DFT results

B3LYP-D4/C-PCM run on transition state in the aqueous cleavage of the Si-O bond of Si(CH3)3-OSi(CH3)3 by water, 3 further explicit waters, in pure water, direct path with no adduct; at this point: Si-O forms, Si-O breaks and 4 H transfers finished: Si–O(leaving group) distance = 1.910 angstrom, magnitude of the imaginary vibrational frequency = 254 cm-1, forming Si–O bond distance = 1.915 angstrom, angle between the forming bond and the leaving-group bond = 169 deg
r2SCAN+rVV10//rev-vdW-DF2 run on AlH(CH₃)₂I(a) + Cu(a) → Al(CH₃)₂I(a) + CuH(a) on θ-CuAl₂(001) (Al-terminated) (remark: this method puts whole depositions too far uphill; the surface itself rearranges) finished: ΔE_rxn (species adsorbed separately) = 0.01 eV
B2GP-PLYP-D3(BJ)//ωB97X-D3(BJ) run on gas-phase dissociative electron attachment e⁻ + EtCHO → CH2CH2CHO⁻ + H, parent molecule: propanal (remark: not checked against measurements) finished: thermochemical threshold Eth(0 K) = 3.61 eV
harmonic transition-state theory on rev-vdW-DF2 run on reaction C2* → 2 C* on Al/Sc-terminated Al3Sc(111) precovered with 13.8 Al per nm², surface cell area 1.16 nm² (remark: this method missed its lab check on clean surfaces' barriers) finished: log10 kf(200 °C) in s⁻¹ = 9.5, log10 kf(300 °C) in s⁻¹ = 10.1, log10 kf(400 °C) in s⁻¹ = 10.6, common logarithm of the rate constant of the back reaction in s⁻¹ per site, at 300 °C and unit coverages = 1.7
PBEsol run on β-Si₃N₄(0001) (NH₂: 6.0 nm⁻², NH: 6.0 nm⁻²), band of the rock of CH3 bonded to N (mixed with the antisymmetric deformation of CH3 bonded to N; the highest in wavenumber of 3 such; 2 modes per cell) at the reacting site after the step N-H* + SiMe2(NMe2)2 → N-SiMe(NMe2)2* + CH4, cell area 1.5 nm² (remark: not checked against measurements; the product may have lower forms; rough, from few k-points) finished: sum of the two in-plane components of the infrared intensity per cell = 120 km/mol
LAK on r2SCAN geometries run on 4H-SiC (P63mc) with N on 2.08% of the Si sites (1.0×10²¹ cm⁻³), periodic array of neutral dopants, site beside 4 C (hexagonal), at the undoped r2SCAN lattice, site symmetry 3m, no spin-orbit coupling (remark: not checked against measurements; another form is close in energy, and other methods may prefer it) finished: VBM shift upon doping, with host-core alignment = -0.012 eV, retained spectral weight at the valence band maximum (VBM) = 97 %, VBM weight on N = 0.3 %, Ev(minority spin) − Ev(majority spin) = 0.016 eV, host-core-aligned shift of the conduction band minimum (CBM) with doping = 0.049 eV, spectral weight retained by the conduction band edge = 95 %
PBEsol run on non-polar orthorhombic (Pbcn) Hf0.5Zr0.5O2 with Sc on 6.25% of the cation sites and compensating vacancies on 1.56% of the O sites, clamped to the polar phase's (001) plane at -3% biaxial strain, in its own lowest orientation, one quasi-random Hf15Zr15Sc2O63 cell (remark: not checked against measurements) finished: short lattice constant of the pseudocubic cell = 4.883 angstrom, bpc (apc ≤ bpc ≤ cpc) = 5.076 angstrom, longest pseudocubic lattice constant = 5.780 angstrom
r2SCAN run on a-InGaZnO (In:Ga:Zn = 1:1:4), Zn atom (bonded to 5 O; 2.48 Å from the defect) at interstitial H (charge +1; as a hydroxyl; nearest metals Zn at 2.5 Å, Zn at 2.5 Å, In at 2.6 Å, Zn at 2.7 Å and In at 2.7 Å) (remark: such values missed their lab check; a learned potential made the glass; includes a lasting rearrangement of the glass) finished: ⁶⁷Zn quadrupolar coupling constant C_Q = -6.9 MHz, asymmetry ηQ of the quadrupole coupling tensor = 0.62
LDA run on wz-ZnO with a cation-site Be concentration of 25%, (0001)-oriented film at -1% biaxial strain, single Zn₃₆Be₁₂O₄₈ special quasirandom structure, monodomain (remark: the same calculation in r2SCAN+rVV10 missed its lab check) finished: substrate-clamped piezoelectric constant d33,f in the out-of-plane direction = 3.49 pm/V
PBE0-D3(BJ)//ωB97X-D3(BJ) run on gaseous Sn(OAc), name: (acetato)tin (remark: not checked against measurements) finished: vertical IE = 6.72 eV, first adiabatic ionization energy = 6.60 eV, vertical electron affinity EA_v = 0.44 eV, AEA with rearrangement upon electron attachment = 0.85 eV, vertical detachment energy of the rearranged negative ion = 1.47 eV
ωB97M-V/C-PCM//B3LYP-D4 with no outer waters run on reaction [Cu(H₂O)₄]⁺ + CH₄N₂S ⇌ [Cu(CH₄N₂S)(H₂O)₃]⁺ + H₂O in aqueous solution, ligand, in any protonation state: thiourea (remark: the same calculation in ωB97M-V/SMD missed its lab check) finished: log₁₀ K_bind (25 °C) = 6.7
PBE0-D3(BJ)//ωB97X-D3(BJ) run on gaseous Ag(PH3), name: (phosphine)silver (remark: not checked against measurements) finished: vertical IE = 5.92 eV, first adiabatic ionization energy = 5.85 eV, vertical electron affinity EA_v = 0.51 eV, adiabatic electron affinity (anion is a weakly bound complex of fragments) = 1.09 eV, anion VDE (anion is a weakly bound complex of fragments) = 1.25 eV
r2SCAN run on ZnGaInO₄ (space group #10), substitutional P impurity at the O site, cation-ordered phase, lowest-total-energy configuration at each defect charge (remark: not checked against measurements) finished: relaxation volume in charge state -1 with the Fermi level at the valence band maximum = 16.3 Å^3, relaxation volume of the defect with charge -1, electron chemical potential at the CBM = 13.2 Å^3, ∂E^f/∂ε_biax, (001) plane, tensile ε > 0, q = -1, EF = VBM = -165 meV/%, slope of defect formation energy vs. tensile strain, uniaxial stress along [100], charge -1, Fermi level at the valence band edge = -48 meV/%
rev-vdW-DF2//r2SCAN+rVV10 run on AlMe3 adsorbed on Si0.5Ge0.5(100)-(2×1), with one Cl on each dimer atom, coverage 0.82 per nm², reacted: split into AlC2H6Cl (with Cl from the surface, on Cl) and CH3 (on Si), 1 Al-C bond opened (remark: not checked against measurements; one random arrangement of the alloy; counts from the monomer, though the vapour can be largely dimers; other products may be lower) finished: adsorption energy of the reacted state relative to the gas-phase molecule (negative if exothermic) = -1.50 eV
ωB97M-V/SMD//B3LYP-D4 run on Si(NH₂)₃-NH₂ cluster model of silicon nitride at the third transition state of H₃PO₄-mediated Si–N bond hydrolysis in water, 3 further explicit waters, etchant at 1 mol/L, associative path; at this point: 2 H transfers finished: Wiberg bond index of the Si–N bond to the leaving group = 0.44, IAO atomic charge at the Si centre = 1.73 e, q_IAO(leaving N) = -0.77 e
r2SCAN+rVV10 run on single Ga atom on freestanding pristine monolayer 1T-ZrS₂ (remark: this method missed its lab check) finished: E_ads at the most favorable site, referenced to the isolated atom, positive for binding = 2.47 eV, energy relative to bulk Ga at its deepest site = 0.56 eV